First-principles data

[LAK] Al5W (space group P6_322, hexagonal): average DOS within approximately ±0.4 eV of the Fermi level = 0.159 states/eV per atom
[r2SCAN] Pd (space group Fm-3m) (remark: doubtful): average DOS within approximately ±0.4 eV of the Fermi level = 1.593 states/eV per atom